Calculated properties

monoclinic hafnium dioxide, substitutional Os on the Hf site, total magnetization (μB): 0 for q = -2, 1 for q = -3 by HISS (remark: a lower electronic state was found; one charge is never the lowest (negative U); such values missed their lab check) => relaxation energy (charge -2, from the geometry of charge -3) 2.35 eV